Computed values

## V2SiO4 in Fd-3m, cubic
HSE06, on the structure from r2SCAN+U results
ion-clamped dielectric constant: 4.35

## gurimite (V2Ba3O8)
r²SCAN results
ion-clamped dielectric constant: 3.68
lowest zone-centre optical mode frequency: 41 1/cm
highest zone-centre vibrational frequency including the LO shift: 934 1/cm

## trirutile WCr2O6
HSE06, on the structure from r2SCAN+U results
ion-clamped dielectric constant: 5.64

## VCs3F8 in P6_3mc, hexagonal
r2SCAN+U results
ion-clamped dielectric constant: 2.60
lowest zone-centre optical mode frequency: 25 1/cm
highest zone-centre vibrational frequency including the LO shift: 708 1/cm
mean wavenumber of the polar vibrational modes: 62 1/cm

## ZnScGaO4 in R3m
r²SCAN results
ion-clamped dielectric constant: 4.03

## 2H-AlN
r²SCAN results
ion-clamped dielectric constant: 4.20
lowest zone-centre optical mode frequency: 250 1/cm
highest zone-centre vibrational frequency including the LO shift: 924 1/cm
mean wavenumber of the polar vibrational modes: 653 1/cm
expt.: electronic permittivity = 4.6

## In2Ge2O7 in Fd-3m, cubic
HSE06 results
ion-clamped dielectric constant: 4.06
lowest zone-centre optical mode frequency: 42 1/cm
highest zone-centre vibrational frequency including the LO shift: 829 1/cm

## dolomite-type MgSnB2O6
r2SCANh results
ion-clamped dielectric constant: 3.08
lowest zone-centre optical mode frequency: 222 1/cm
highest zone-centre vibrational frequency including the LO shift: 1433 1/cm

## AgInSnSe4 in I-4
r²SCAN results
ion-clamped dielectric constant: 7.87

## huntite-type GdGa3B4O12
HSE06, on the structure from r2SCAN results
ion-clamped dielectric constant: 3.25

## Tl2Te3O7 in P-1, triclinic
r²SCAN results
ion-clamped dielectric constant: 4.70
lowest zone-centre optical mode frequency: 25 1/cm
highest zone-centre vibrational frequency including the LO shift: 776 1/cm

## ordered In1.5Ga0.5O3 in R-3, rhombohedral
r²SCAN results
ion-clamped dielectric constant: 4.24
lowest zone-centre optical mode frequency: 104 1/cm
highest zone-centre vibrational frequency including the LO shift: 671 1/cm

## Al6MgO10 in Cm, monoclinic
r2SCAN0 results
ion-clamped dielectric constant: 2.82
lowest zone-centre optical mode frequency: 71 1/cm
highest zone-centre vibrational frequency including the LO shift: 954 1/cm

## MnLi2SiS4 in I-4, tetragonal
HSE06, on the structure from r2SCAN results
ion-clamped dielectric constant: 4.17

## MgAg2SiS4 in Pc, monoclinic
r2SCANh results
ion-clamped dielectric constant: 4.92
lowest zone-centre optical mode frequency: 34 1/cm
highest zone-centre vibrational frequency including the LO shift: 550 1/cm

## ordered Ba0.25Sr0.75TiO3 in P4/mmm, tetragonal
HSE06 results
ion-clamped dielectric constant: 5.15
lowest zone-centre optical mode frequency: -148 1/cm
highest zone-centre vibrational frequency including the LO shift: 790 1/cm

## CuNa2As in Cmcm, orthorhombic
HSEsol results
ion-clamped dielectric constant: 8.09
lowest zone-centre optical mode frequency: 96 1/cm
highest zone-centre vibrational frequency including the LO shift: 309 1/cm

## Li3B3As2O9 in P2_1/c, monoclinic
r2SCANh results
ion-clamped dielectric constant: 3.09
lowest zone-centre optical mode frequency: 52 1/cm
highest zone-centre vibrational frequency including the LO shift: 1589 1/cm

## ilmenite SnMgO3
PBE0 results
ion-clamped dielectric constant: 3.42
lowest zone-centre optical mode frequency: 160 1/cm
highest zone-centre vibrational frequency including the LO shift: 706 1/cm

## Nb6Mg3O11 in P-3m1, trigonal
r²SCAN results
ion-clamped dielectric constant: 6.80
lowest zone-centre optical mode frequency: 151 1/cm
highest zone-centre vibrational frequency including the LO shift: 731 1/cm
mean wavenumber of the polar vibrational modes: 410 1/cm

## rutile-type ZrO2 in P42/mnm
r²SCAN results
ion-clamped dielectric constant: 4.67
lowest zone-centre optical mode frequency: 119 1/cm
highest zone-centre vibrational frequency including the LO shift: 778 1/cm
mean wavenumber of the polar vibrational modes: 234 1/cm
expt.: ZrO2 (phase not stated): electronic permittivity = 4.8 (from refractive index squared)

## NiMnSc2O6 in P21/c
HSE06, on the structure from r2SCAN+U results
ion-clamped dielectric constant: 5.54

## GaCd2CuTe4 in I-4, tetragonal
r²SCAN results
ion-clamped dielectric constant: 9.39

## beta-GeSe2 in P2_1/c, monoclinic
r²SCAN results
ion-clamped dielectric constant: 5.71